Calculated properties

rhombohedral V3GaO6 (R3)
functional: SOGGA
volume: 9.8 Å³ per atom

rhombohedral Mg3Cd4S5Se2 (R3m)
functional: DFT-PBEsol
long-wavelength refractive index (mean over directions): 2.339